Calculated properties

[r²SCAN+rVV10] CdPrCsTe3 (Cmcm, orthorhombic): mean Bader effective charge Q_B of Cs = 0.79 e, mean Bader effective charge Q_B of Pr = 1.78 e, mean Bader effective charge Q_B of Cd = 0.48 e, mean Bader effective charge Q_B of Te = -1.02 e